First-principles data

Compound & Case & Method & Remark & ⟨d_NN⟩ around Cd [Å] & Distance of Cd from the ideal lattice position [Å] & Average first-nearest-neighbor (1NN) distance at the host site prior to substitution [Å] \\
\hline
InSb (space group F-43m) doped with 9.0×10²⁰ cm⁻³ Cd occupying 6.25% of the In sublattice & periodic array of neutral dopants, at the undoped r2SCAN+rVV10 lattice, site symmetry -43m & r2SCAN meta-GGA & not checked against measurements & 2.792 & 0.00 & 2.824 \\